First-principles data

| Formula | Space group | Method | Average distance from Si to its 10 nearest neighbors [Å] |
|---|---|---|---|
| Co3NiSi2 | Pm | DFT-r2SCAN | 2.394 |